{"compound": "RbICl(1 0 0) slab", "space_group": "P-1", "system": "18.3 Å slab", "method": "rMGGAC", "IP [eV]": 5.8}
{"compound": "MoLuO4Cl(0 1 0) slab", "space_group": "P-1", "system": "11.9 Å slab", "method": "mTASK", "IP [eV]": 8.7}